Calculated properties

| Compound | Symmetry | measured | Functional | Computed energy band gap [eV] |
|---|---|---|---|---|
| CeLuPaO₆ | Imm2, no. 44 | - | r²SCAN+U | 2.23 |
| YBiOSe₂ | P3̄m1, no. 164 | - | r²SCAN+rVV10 | 1.71 |
| V₄Mo₂O₁₃ | C2/m, no. 12 | - | r2SCAN meta-GGA | 0.00 |
| arsenic(III) oxide | P2/c, no. 13 | As2O3 (monoclinic, P21/c): band gap 4.0 eV | DFT (PBE) | 1.50 |